Calculations on the Si self-interstitial in orthorhombic NiSi (nickel monosilicide) (Pnma, #62) with r2SCAN (remark: not checked against measurements; its lowest form is Si on Ni's site plus Ni interstitial) yield a ΔV_m (c axis) of -0.2 Å³, a ν* (Vineyard), ∥ c of 26 THz and an absolute value of the imaginary vibrational frequency at the transition state for the jump along the c axis of 3.1 THz.
Calculations on V_Al–V_La complex in cubic Al2La (Fd-3m, #227) with r2SCAN (remark: not checked against measurements) yield a volume of migration of 3.4 Å³, a Vineyard attempt frequency of 11 THz and a modulus of the transition state's imaginary vibrational frequency of 3.4 THz.
With r2SCAN, we obtain for a missing Si atom in orthorhombic Rh2Si (Pnma, #62) (remark: not checked against measurements; a lower path may exist) a migration volume ΔV_m along [010] of 3.4 Å³, a Vineyard attempt frequency along b of 53 THz and an unstable-mode frequency (magnitude) at the saddle point for diffusion along the b axis of 2.3 THz.
With r2SCAN, we obtain for the Al self-interstitial in cubic Mo3Al (Pm-3n, #223) (remark: not checked against measurements) a volume of migration of -0.4 Å³, a Vineyard attempt frequency of 0.33 THz and a modulus of the transition state's imaginary vibrational frequency of 0.9 THz.
With r2SCAN, we obtain for a missing Pd atom in orthorhombic PdSi (palladium monosilicide) (Pnma, #62) (remark: not checked against measurements; a lower path may exist) a ΔV_m (c axis) of 5.2 Å³, a ν* (Vineyard), ∥ c of 51 THz and an absolute value of the imaginary vibrational frequency at the transition state for the jump along the c axis of 3.7 THz.
With r2SCAN, we obtain for complex of one Si atom on an Ru site and one Ru vacancy in orthorhombic Ru2Si (Pnma, #62) (remark: not checked against measurements; a lower path may exist) a migration volume ΔV_m (∥ a) of 1.4 Å³, a harmonic transition state theory (hTST) attempt frequency for jumps along a of 8.4 THz and an absolute value of the saddle-point imaginary phonon frequency for diffusion along a of 3.6 THz.
Calculations on Nb vacancy in Al3Nb (I4/mmm) (D022 structure) with r2SCAN (remark: not checked against measurements; a lower path may exist) yield an in-plane migration volume ΔV_m (basal plane) of 3.3 Å³, a ν* (Vineyard), ⊥ c of 370 THz and a magnitude of the imaginary frequency at the saddle point for basal-plane migration of 1.9 THz.
Calculations on V_Al–V_Y complex in hexagonal Al3Y (P63/mmc, #194) with r2SCAN (remark: not checked against measurements; a lower path may exist) yield an in-plane migration volume ΔV_m (basal plane) of 8.3 Å³, a ν* (Vineyard), ⊥ c of 24 THz and a magnitude of the imaginary frequency at the saddle point for basal-plane migration of 2.6 THz.
With r2SCAN, we obtain for Al vacancy in Al2Ti (Cmmm) (with the a axis shorter than b) (remark: not checked against measurements) a migration volume ΔV_m along [010] of 2.6 Å³, a Vineyard attempt frequency along b of 11 THz and an unstable-mode frequency (magnitude) at the saddle point for diffusion along the b axis of 5.1 THz.
With r2SCAN, we obtain for complex of one Cu atom on an Al site and one Al vacancy in tetragonal CuAl2 (copper dialuminide) (I4/mcm, #140) (remark: not checked against measurements; a lower path may exist) an in-plane migration volume ΔV_m (basal plane) of -1.1 Å³, a ν* (Vineyard), ⊥ c of 42 THz and a magnitude of the imaginary frequency at the saddle point for basal-plane migration of 3.5 THz.
With r2SCAN, we obtain for interstitial Si in Mo3Si (Pm-3n) (remark: not checked against measurements; its lowest form is Si on Mo's site plus Mo interstitial; a lower path may exist; the path's top is no true saddle, so the barrier is a little low) a volume of migration of -0.7 Å³.
With r2SCAN, we obtain for Rh vacancy in RhSi (Pnma) (remark: not checked against measurements; a lower path may exist) a migration volume ΔV_m along [010] of 5.6 Å³, a Vineyard attempt frequency along b of 71 THz and an unstable-mode frequency (magnitude) at the saddle point for diffusion along the b axis of 2.3 THz.
With r2SCAN, we obtain for Zr on Si's site paired with one Si vacancy in ZrSi (Cmcm) (remark: not checked against measurements; a lower path may exist) a migration volume ΔV_m along [010] of 13.9 Å³, a Vineyard attempt frequency along b of 12 THz and an unstable-mode frequency (magnitude) at the saddle point for diffusion along the b axis of 3.0 THz.
Calculations on Al on Pd's site paired with one Pd vacancy in Pd2Al3 (P-3m1) with r2SCAN (remark: not checked against measurements; a lower path may exist) yield an in-plane migration volume ΔV_m (basal plane) of 2.4 Å³, a ν* (Vineyard), ⊥ c of 33 THz and a magnitude of the imaginary frequency at the saddle point for basal-plane migration of 1.9 THz.
Calculations on a missing Al atom in orthorhombic Al6Re (Cmcm, #63) with r2SCAN (remark: not checked against measurements) yield a ΔV_m (c axis) of 1.5 Å³, a ν* (Vineyard), ∥ c of 12 THz and an absolute value of the imaginary vibrational frequency at the transition state for the jump along the c axis of 4.2 THz.
With r2SCAN, we obtain for the Si self-interstitial in tetragonal Pt2Si (diplatinum silicide) (I4/mmm, #139) (remark: not checked against measurements; a lower path may exist) a ΔV_m (c axis) of 6.4 Å³, a ν* (Vineyard), ∥ c of 1.2 THz and an absolute value of the imaginary vibrational frequency at the transition state for the jump along the c axis of 3.6 THz.
With r2SCAN, we obtain for complex of one Ni atom on an Al site and one Al vacancy in orthorhombic Ni5Al3 (Cmmm, #65) (with b the longer of the a and b axes) (remark: not checked against measurements; a lower path may exist; a lower form of the defect may exist) a migration volume ΔV_m (∥ a) of 2.5 Å³, a harmonic transition state theory (hTST) attempt frequency for jumps along a of 51 THz and an absolute value of the saddle-point imaginary phonon frequency for diffusion along a of 3.6 THz.
With r2SCAN, we obtain for the Ta self-interstitial in tetragonal Ta2Si (ditantalum silicide) (I4/mcm, #140) (remark: not checked against measurements; its lowest form is Ta on Si's site plus Si interstitial) a ΔV_m (c axis) of -0.2 Å³, a ν* (Vineyard), ∥ c of 2.8 THz and an absolute value of the imaginary vibrational frequency at the transition state for the jump along the c axis of 1.7 THz.
Calculations on the Si self-interstitial in cubic Ni3Si (trinickel silicide) (Pm-3m, #221) with r2SCAN (remark: not checked against measurements; its lowest form is Si on Ni's site plus Ni interstitial; uses lower magnetic states in which it wasn't relaxed) yield a volume of migration of 1.0 Å³, a Vineyard attempt frequency of 2.3 THz and a modulus of the transition state's imaginary vibrational frequency of 1.8 THz.
With r2SCAN, we obtain for the Si self-interstitial in tetragonal W5Si3 (pentatungsten trisilicide) (I4/mcm, #140) (remark: not checked against measurements) an in-plane migration volume ΔV_m (basal plane) of 4.5 Å³, a ν* (Vineyard), ⊥ c of 14 THz and a magnitude of the imaginary frequency at the saddle point for basal-plane migration of 2.4 THz.
With r2SCAN, we obtain for complex of one Ti atom on an Si site and one Si vacancy in orthorhombic TiSi (titanium monosilicide) (Pnma, #62) (remark: not checked against measurements; uses lower magnetic states in which it wasn't relaxed) a migration volume ΔV_m along [010] of 3.5 Å³, a Vineyard attempt frequency along b of 4.5 THz and an unstable-mode frequency (magnitude) at the saddle point for diffusion along the b axis of 4.9 THz.
With r2SCAN, we obtain for the Al self-interstitial in monoclinic CuAl (C2/m, #12) (cell_angle_beta 125) (remark: not checked against measurements; its lowest form is Al on Cu's site plus Cu interstitial) a ΔV_m (c axis) of -2.8 Å³, a ν* (Vineyard), ∥ c of 330 THz and an absolute value of the imaginary vibrational frequency at the transition state for the jump along the c axis of 2.8 THz.
Calculations on complex of one Ca atom on an Si site and one Si vacancy in orthorhombic CaSi (calcium monosilicide) (Cmcm, #63) with r2SCAN (remark: not checked against measurements; a lower path may exist; uses lower magnetic states in which it wasn't relaxed) yield a migration volume ΔV_m (∥ a) of 26.1 Å³, a harmonic transition state theory (hTST) attempt frequency for jumps along a of 8.0 THz and an absolute value of the saddle-point imaginary phonon frequency for diffusion along a of 2.6 THz.
With r2SCAN, we obtain for interstitial Al in PtAl (P213) (remark: not checked against measurements; its lowest form is Al on Pt's site plus Pt interstitial) a volume of migration of -2.9 Å³, a Vineyard attempt frequency of 25 THz and a modulus of the transition state's imaginary vibrational frequency of 1.0 THz.
Calculations on the Ca self-interstitial in rhombohedral CaSi2 (calcium disilicide) (R-3m, #166) with r2SCAN (remark: not checked against measurements) yield an in-plane migration volume ΔV_m (basal plane) of 5.6 Å³, a ν* (Vineyard), ⊥ c of 66 THz and a magnitude of the imaginary frequency at the saddle point for basal-plane migration of 0.4 THz.
Calculations on a missing Al atom in trigonal Cu2Al3 (P-3m1, #164) with r2SCAN (remark: not checked against measurements; its lowest form is Cu vacancy plus Cu on Al's site) yield an in-plane migration volume ΔV_m (basal plane) of 5.8 Å³, a ν* (Vineyard), ⊥ c of 1.4 THz and a magnitude of the imaginary frequency at the saddle point for basal-plane migration of 2.3 THz.
With r2SCAN, we obtain for Co on Si's site paired with one Si vacancy in CoSi (P213) (remark: not checked against measurements; uses lower magnetic states in which it wasn't relaxed) a volume of migration of 3.3 Å³, a Vineyard attempt frequency of 6.2 THz and a modulus of the transition state's imaginary vibrational frequency of 3.5 THz.
Calculations on the Si self-interstitial in hexagonal VSi2 (vanadium disilicide) (P6222, #180) with r2SCAN (remark: not checked against measurements) yield a ΔV_m (c axis) of -0.2 Å³, a ν* (Vineyard), ∥ c of 25 THz and an absolute value of the imaginary vibrational frequency at the transition state for the jump along the c axis of 3.0 THz.
Calculations on Si vacancy in HfSi2 (Cmcm) with r2SCAN (remark: not checked against measurements) yield a ΔV_m (c axis) of 1.0 Å³, a ν* (Vineyard), ∥ c of 3.5 THz and an absolute value of the imaginary vibrational frequency at the transition state for the jump along the c axis of 3.9 THz.
Calculations on the Zr self-interstitial in hexagonal Zr4Al3 (P6/mmm, #191) with r2SCAN (remark: not checked against measurements; its lowest form is Zr on Al's site plus Al interstitial; a lower path may exist) yield an in-plane migration volume ΔV_m (basal plane) of -2.3 Å³, a ν* (Vineyard), ⊥ c of 2.1 THz and a magnitude of the imaginary frequency at the saddle point for basal-plane migration of 1.8 THz.
Calculations on a missing Y atom in orthorhombic YSi (yttrium monosilicide) (Cmcm, #63) with r2SCAN (remark: not checked against measurements) yield a ΔV_m (c axis) of 5.3 Å³, a ν* (Vineyard), ∥ c of 16 THz and an absolute value of the imaginary vibrational frequency at the transition state for the jump along the c axis of 2.7 THz.
With r2SCAN, we obtain for the Ru self-interstitial in cubic RuSi (ruthenium monosilicide) (Pm-3m, #221) (remark: not checked against measurements; a lower path may exist) a volume of migration of 1.1 Å³, a Vineyard attempt frequency of 3.6 THz and a modulus of the transition state's imaginary vibrational frequency of 1.4 THz.